DFT results

| compound | symmetry | method | result | experiment |
|---|---|---|---|---|
| K₂BeSiSe₄ | Fddd, #70 | r2SCAN+rVV10 shifted to the HSE06 gap | long-wavelength refractive index 2.08; ε∞ 4.32; optical constant n at 589 nm 2.15; Δn (long-wavelength limit) 0.111; optical anisotropy Δn (589 nm) 0.123; reciprocal dispersive power 20 | - |
| MnRh₂Se₄ | Fd3̄m, #227 | r2SCAN shifted to the HSE06 gap | long-wavelength refractive index 3.57; ε∞ 12.7; optical constant n at 589 nm 4.22; direct-transition absorption onset at α = 1 × 10⁴ cm⁻¹ 1.53 eV; computed optical absorption onset relative to Eg 0.08 eV; direct-transition absorption onset at α = 10 × 10⁴ cm⁻¹ 1.77 eV | - |
| Ba₂TmInSe₅ | Cmc2₁, #36 | r2SCAN+rVV10 shifted to the HSE06 gap | long-wavelength refractive index 2.47; ε∞ 6.09; optical constant n at 589 nm 2.70; Δn (long-wavelength limit) 0.064; optical anisotropy Δn (589 nm) 0.061; direct-transition absorption onset at α = 1 × 10⁴ cm⁻¹ 2.20 eV | - |
| NaNi₂S₃ | P3̄m1, #164 | r2SCAN shifted to the HSE06 gap | long-wavelength refractive index 3.40; ε∞ 11.6; optical constant n at 589 nm 3.82; Δn (long-wavelength limit) 1.186; optical anisotropy Δn (589 nm) 0.661; direct-transition absorption onset at α = 1 × 10⁴ cm⁻¹ 1.21 eV | - |
| Na₆BaBr₈ | Fm3̄m, #225 | r2SCAN+rVV10 shifted to the HSE06 gap | long-wavelength refractive index 1.72; ε∞ 2.94; optical constant n at 589 nm 1.75; reciprocal dispersive power 34; direct-transition absorption onset at α = 1 × 10⁴ cm⁻¹ 5.34 eV; computed optical absorption onset relative to Eg 0.01 eV | - |
| Cs₅I₃Br₂ | C2/m, #12 | r2SCAN+rVV10 shifted to the HSE06 gap | long-wavelength refractive index 1.67; ε∞ 2.80; optical constant n at 589 nm 1.71; Δn (long-wavelength limit) 0.002; optical anisotropy Δn (589 nm) 0.003; reciprocal dispersive power 30 | - |
| BaMo(PO4)2 | C2/m | r2SCAN+U shifted to the HSE06 gap | long-wavelength refractive index 1.81; ε∞ 3.29; optical constant n at 589 nm 1.86; Δn (long-wavelength limit) 0.108; optical anisotropy Δn (589 nm) 0.136; direct-transition absorption onset at α = 1 × 10⁴ cm⁻¹ 3.35 eV | - |
| LiNdGeO₄ | Pbcn, #60 | r2SCAN shifted to the HSE06 gap | long-wavelength refractive index 1.86; ε∞ 3.47; optical constant n at 589 nm 1.89; Δn (long-wavelength limit) 0.009; optical anisotropy Δn (589 nm) 0.009; reciprocal dispersive power 51 | - |
| Rb₄BiF | Cmcm, #63 | r2SCAN shifted to the HSE06 gap with spin–orbit coupling | long-wavelength refractive index 2.76; ε∞ 7.62; optical constant n at 589 nm 2.27; Δn (long-wavelength limit) 0.051; optical anisotropy Δn (589 nm) 0.280; direct-transition absorption onset at α = 1 × 10⁴ cm⁻¹ 0.53 eV | - |
| double perovskite Cs₂CuSbCl₆ | - | r2SCAN+rVV10 shifted to the HSE06 gap | long-wavelength refractive index 2.24; ε∞ 5.04; optical constant n at 589 nm 2.52; direct-transition absorption onset at α = 1 × 10⁴ cm⁻¹ 2.83 eV; computed optical absorption onset relative to Eg 1.17 eV; direct-transition absorption onset at α = 10 × 10⁴ cm⁻¹ 2.83 eV | - |
| AuSbS₂ | C2/c, #15 | r2SCAN+rVV10 shifted to the HSE06 gap | long-wavelength refractive index 2.85; ε∞ 8.13; optical constant n at 589 nm 3.19; Δn (long-wavelength limit) 0.127; optical anisotropy Δn (589 nm) 0.145; direct-transition absorption onset at α = 1 × 10⁴ cm⁻¹ 2.35 eV | - |
| AgBi₂SbS₅ | Cmc2₁, #36 | r2SCAN+rVV10 shifted to the HSE06 gap | long-wavelength refractive index 3.42; ε∞ 11.7; optical constant n at 589 nm 4.20; Δn (long-wavelength limit) 0.325; optical anisotropy Δn (589 nm) 0.840; direct-transition absorption onset at α = 1 × 10⁴ cm⁻¹ 1.17 eV | - |
| nickel phosphorus triselenide (NiPSe₃) | C2/m, #12 | r2SCAN+rVV10 shifted to the HSE06 gap | long-wavelength refractive index 2.96; ε∞ 8.75; optical constant n at 589 nm 3.43; Δn (long-wavelength limit) 0.665; optical anisotropy Δn (589 nm) 1.040; direct-transition absorption onset at α = 1 × 10⁴ cm⁻¹ 2.44 eV | - |
| LaYIn2Se4 | P2/m | r2SCAN+rVV10 shifted to the HSE06 gap | long-wavelength refractive index 2.88; ε∞ 8.27; optical constant n at 589 nm 3.31; Δn (long-wavelength limit) 0.134; optical anisotropy Δn (589 nm) 0.302; direct-transition absorption onset at α = 1 × 10⁴ cm⁻¹ 2.04 eV | - |
| 1T-TiS2 | P-3m1 | r2SCAN+rVV10 shifted to the HSE06 gap | long-wavelength refractive index 3.74; ε∞ 14.0; optical constant n at 589 nm 4.40; Δn (long-wavelength limit) 0.906; optical anisotropy Δn (589 nm) 1.138; direct-transition absorption onset at α = 1 × 10⁴ cm⁻¹ 1.16 eV | refractive index 3.79 (at 589 nm, only one index listed), electronic permittivity 13.7 (in the basal plane, infrared reflectivity) |
| C7H8BrNO | P-1 | r2SCAN+rVV10 shifted to the HSE06 gap | long-wavelength refractive index 1.76; ε∞ 3.10; optical constant n at 589 nm 1.81; Δn (long-wavelength limit) 0.284; optical anisotropy Δn (589 nm) 0.315; reciprocal dispersive power 23 | - |
| CsAg2BiCl6 | R3 | r2SCAN shifted to the HSE06 gap with spin–orbit coupling | long-wavelength refractive index 1.97; ε∞ 3.89; optical constant n at 589 nm 2.05; Δn (long-wavelength limit) 0.010; optical anisotropy Δn (589 nm) 0.015; reciprocal dispersive power 13 | - |
| C₅H₁₁N₁₃O₇ | P1̄, #2 | r2SCAN+rVV10 shifted to the HSE06 gap | long-wavelength refractive index 1.76; ε∞ 3.10; optical constant n at 589 nm 1.81; Δn (long-wavelength limit) 0.468; optical anisotropy Δn (589 nm) 0.523; reciprocal dispersive power 21 | - |
| double perovskite strontium aluminum niobate | - | r2SCAN shifted to the HSE06 gap | long-wavelength refractive index 2.04; ε∞ 4.16; optical constant n at 589 nm 2.09; reciprocal dispersive power 30; direct-transition absorption onset at α = 1 × 10⁴ cm⁻¹ 4.75 eV; computed optical absorption onset relative to Eg 0.23 eV | - |
| K₂Zn₃O₄ | C2/c, #15 | r2SCAN shifted to the HSE06 gap | long-wavelength refractive index 1.81; ε∞ 3.28; optical constant n at 589 nm 1.86; Δn (long-wavelength limit) 0.014; optical anisotropy Δn (589 nm) 0.014; reciprocal dispersive power 18 | - |
| Ba2TiSe4 | P21/m | r2SCAN+rVV10 shifted to the HSE06 gap | long-wavelength refractive index 2.43; ε∞ 5.92; optical constant n at 589 nm 2.66; Δn (long-wavelength limit) 0.028; optical anisotropy Δn (589 nm) 0.071; direct-transition absorption onset at α = 1 × 10⁴ cm⁻¹ 2.82 eV | - |
| Rb₂SrPuO₆ | Fm3̄m, #225 | r2SCAN shifted to the HSE06 gap | long-wavelength refractive index 2.00; ε∞ 3.98; optical constant n at 589 nm 2.09; direct-transition absorption onset at α = 1 × 10⁴ cm⁻¹ 3.60 eV; computed optical absorption onset relative to Eg 1.07 eV; direct-transition absorption onset at α = 10 × 10⁴ cm⁻¹ 3.65 eV | - |
| Na₂CuFeF₇ | Cc, #9 | r2SCAN+U shifted to the HSE06 gap | long-wavelength refractive index 1.46; ε∞ 2.14; optical constant n at 589 nm 1.48; Δn (long-wavelength limit) 0.028; optical anisotropy Δn (589 nm) 0.032; reciprocal dispersive power 42 | - |
| Rb₃SbO₄ | I4̄2m, #121 | r2SCAN+rVV10 shifted to the HSE06 gap | long-wavelength refractive index 1.60; ε∞ 2.57; optical constant n at 589 nm 1.63; Δn (long-wavelength limit) 0.001; optical anisotropy Δn (589 nm) 0.002; reciprocal dispersive power 34 | - |
| TlMoCl₆ | R3̄m, #166 | r2SCAN+U+rVV10 shifted to the HSE06 gap | long-wavelength refractive index 2.42; ε∞ 5.84; optical constant n at 589 nm 2.76; Δn (long-wavelength limit) 0.011; optical anisotropy Δn (589 nm) 0.342; direct-transition absorption onset at α = 1 × 10⁴ cm⁻¹ 1.17 eV | - |
| Lu₂CdS₄ thiospinel | - | r2SCAN shifted to the HSE06 gap | long-wavelength refractive index 2.35; ε∞ 5.54; optical constant n at 589 nm 2.50; direct-transition absorption onset at α = 1 × 10⁴ cm⁻¹ 2.42 eV; computed optical absorption onset relative to Eg 0.28 eV; direct-transition absorption onset at α = 10 × 10⁴ cm⁻¹ 4.02 eV | - |
| W₂SeS₃ | Pm, #6 | r2SCAN+rVV10 shifted to the HSE06 gap | long-wavelength refractive index 3.33; ε∞ 11.1; optical constant n at 589 nm 3.94; Δn (long-wavelength limit) 0.686; optical anisotropy Δn (589 nm) 1.286; direct-transition absorption onset at α = 1 × 10⁴ cm⁻¹ 2.22 eV | - |
| K3In(IO3)6 | P-1 | r2SCAN shifted to the HSE06 gap | long-wavelength refractive index 1.91; ε∞ 3.65; optical constant n at 589 nm 1.96; Δn (long-wavelength limit) 0.151; optical anisotropy Δn (589 nm) 0.170; reciprocal dispersive power 26 | - |
| Rb₃Y₂ScTe₆ | C2/m, #12 | r2SCAN shifted to the HSE06 gap with spin–orbit coupling | long-wavelength refractive index 2.47; ε∞ 6.10; optical constant n at 589 nm 2.79; Δn (long-wavelength limit) 0.166; optical anisotropy Δn (589 nm) 0.331; direct-transition absorption onset at α = 1 × 10⁴ cm⁻¹ 2.38 eV | - |
| BaFe₂(P₂O₇)F₂ | Pmmn, #59 | r2SCAN+U shifted to the HSE06 gap | long-wavelength refractive index 1.65; ε∞ 2.72; optical constant n at 589 nm 1.67; Δn (long-wavelength limit) 0.023; optical anisotropy Δn (589 nm) 0.025; reciprocal dispersive power 61 | - |
| K₂BaPuF₈ | I4̄m2, #119 | r2SCAN shifted to the HSE06 gap | long-wavelength refractive index 1.49; ε∞ 2.22; optical constant n at 589 nm 1.50; Δn (long-wavelength limit) 0.009; optical anisotropy Δn (589 nm) 0.009; reciprocal dispersive power 74 | - |
| Lu₂O₂(O₂) | C2/m, #12 | r2SCAN shifted to the HSE06 gap | long-wavelength refractive index 1.93; ε∞ 3.74; optical constant n at 589 nm 1.96; Δn (long-wavelength limit) 0.147; optical anisotropy Δn (589 nm) 0.156; reciprocal dispersive power 55 | - |